First-principles data

rev-vdW-DF2 run on α-cristobalite SiO2(101) with 4.9 single silanols per nm², band of the Hf-O stretch of OH bonded to Hf (one mode per cell) at the reacting site after the step Hf-O-H* + Hf(NMe2)4 → Hf-O-Hf(NMe2)3* + HNMe2 (earlier: HfCl4 binds at O-H and loses Cl as HCl, then H2O replaces the grafted group's Cl with OH, releasing HCl (three times)), 1.6 nm² cell (remark: not checked against measurements; the product may have lower forms; less sure, as it couples to atoms that were held) finished: infrared intensity (per cell, field normal to the surface) = 0.5 km/mol